First-principles data

Calculations on Mo2Zn2C in P-3m1, trigonal with r2SCAN+rVV10 yield a net spin moment of 0.00 μB per atom.
Calculations on RaSi5PN9 in Cm, monoclinic with r2SCAN yield a net spin moment of 0.00 μB per atom.
With r2SCAN+D4, we obtain for Hf2TiS6 in P-3m1, trigonal a net spin moment of 0.00 μB per atom.
Calculations on ScAuSi in P-6m2, hexagonal with r2SCAN yield a net spin moment of 0.00 μB per atom.
With r2SCAN, we obtain for BaSc4GeN3 in Cmcm, orthorhombic a net spin moment of 0.10 μB per atom.
Calculations on Ba24AgN8F23 in Cm with r2SCANh yield a net spin moment of 0.00 μB per atom.
Calculations on Pb2Mn5O12 in P-1 with r2SCAN+U+rVV10 yield a net spin moment of 0.79 μB per atom.
With r2SCAN, we obtain for ordered Ge0.7Si0.3O2 in Cmmm, orthorhombic a net spin moment of 0.00 μB per atom.
With HSE06, we obtain for magnesium dimolybdate in P21/c, monoclinic a net spin moment of 0.00 μB per atom.
With r2SCAN, we obtain for WMoGa2B2 in Pmmn, orthorhombic a net spin moment of 0.00 μB per atom.
With HSE06+D3, we obtain for uranium oxide tetrafluoride in Cmc21, orthorhombic a net spin moment of 0.00 μB per atom.
With HSE06, we obtain for KZn2RhSe4 in P-3m1, trigonal a net spin moment of 0.00 μB per atom.
With r2SCAN, we obtain for K2Ba2Zr2Nb10O17F2 in I4/mmm, tetragonal a net spin moment of 0.00 μB per atom.
With r2SCAN, we obtain for Rb2HfO3 in Cmcm, orthorhombic a net spin moment of 0.00 μB per atom.
Calculations on Sr8Ca7PdO16 in P-1, triclinic with r2SCAN0 yield a net spin moment of 0.00 μB per atom.
With HSEsol, we obtain for K2PbS2 in P31m a net spin moment of 0.00 μB per atom.
With HSEsol, we obtain for Ba12Zn12ZrTiS28 in I4/m, tetragonal a net spin moment of 0.00 μB per atom.
With r2SCAN, we obtain for Sc3SiB5 in Cmcm a net spin moment of 0.00 μB per atom.
With vdW-DF-cx, we obtain for BTe in R-3m, rhombohedral a net spin moment of 0.00 μB per atom.
Calculations on Sr4Zn3Si3O13 in P-43n, cubic with r2SCAN yield a net spin moment of 0.00 μB per atom.
Calculations on Sc4Hf2C4NBr in P-3m1, trigonal with r2SCAN yield a net spin moment of 0.00 μB per atom.
With PBEsol, we obtain for Ti5Ta2N8 in P-1 a net spin moment of 0.00 μB per atom.
With HSE06+D3, we obtain for Mg2Zn2As2Te in R-3m, rhombohedral a net spin moment of 0.00 μB per atom.
With r2SCAN, we obtain for lithium carbodiimide in I4/mmm, tetragonal a net spin moment of 0.00 μB per atom.